First-principles data

An ordered monolayer of the phosphonic acid C8H19O3P (R-PO(OH)2 → RPO3H* + H*, R = octyl, H* on a surface anion) on clean (001) surface of monoclinic HfO2 (packing density 3.79 molecules/nm², 1 per supercell) was studied in r²SCAN+rVV10 on rev-vdW-DF2 geometries (remark: not checked against measurements), where its monolayer formation energy per molecule from the uncoated substrate and the vapor (negative values favorable) equals -4.40 eV.
Within RPBE at r²SCAN's lattice, the complex formed by magnesium on the silicon site and silicon on the nitrogen site in β-Si3N4 (charge -2, C1 but nearly Cs symmetry, local vibrational mode: the 2nd highest of 4 found about its light atoms, mostly of atoms other than the defect's Mg) (remark: further local modes may be missing) is found to have a harmonic wavenumber of 1185 1/cm.
An O atom (bonded to C and Si; one of 3 alike) of gaseous trimethoxy(propyl)silane (Si(nPr)(OMe)3) (isolated molecule) was studied in r²SCAN ΔSCF on r²SCAN+rVV10 geometries, where its oxygen 1s ionisation energy referred to the vacuum level and calibrated against one measured line equals 537.77 eV, its O 1s BE shift from O with 2 bonded H neighbors in H2O vapor equals -2.13 eV, its O 1s BE shift, initial-state part (reference: O bonded to 2 H in gas-phase H2O) equals -0.41 eV and its final-state contribution to the O 1s core-level shift relative to O bonded to 2 H in gas-phase H2O equals -1.72 eV.
Within rev-vdW-DF2, the surface reaction TiBr4(ad) → TiBr3(ad) + Br(ad) on the Si termination of C54-TiSi2(111) in the presence of 10.3 preadsorbed Cl atoms per nm² (slab area 1.36 × 10⁻¹⁴ cm² per cell) (remark: this method missed its lab check on clean surfaces' barriers; the layer has a lower arrangement that the search missed; the saddle has no imaginary mode on a rigid slab; the surface itself rearranges; counts from the reactant's rearranged layer; the top may be too high, as its layer is in a higher form than the reactant's; may include a further rebuilding of the surface; it binds differently on the clean surface) is found to have a difference in gas-referenced transition-state energy between the covered and clean surfaces (covered − clean) of 1.35 eV.